Computed values

Compound; Symmetry; Theory; Volume [A^3/atom]
monoclinic lanthanum yttriate; P2₁/m, no. 11; DFT-PBEsol; 18